First-principles data

Crystal, Space group, System, Theory, Wavenumber of the lowest-lying optical phonon at the Brillouin zone centre (negative if imaginary) [cm^-1]
La4Ag3Zn, P4/mmm, at 8 GPa, r2SCAN, 43.82